Simulation summary

| formula | system | method | remark | energy referenced to the most stable defect geometry with local symmetry -43m [eV] | interatomic distance from Mn averaged over its first nearest neighbors (1NN) [Å] | shift of Mn away from its nominal lattice site [Å] |
|---|---|---|---|---|---|---|
| Mn-substituted InP (F-43m, 3.12% Mn occupancy on the In site, 6.1×10²⁰ cm⁻³) | periodic array of neutral dopants, at the undoped r2SCAN+rVV10 lattice, a competing form, site symmetry -43m | r2SCAN meta-GGA | not checked against measurements | 1.48 | 2.252 | 0.00 |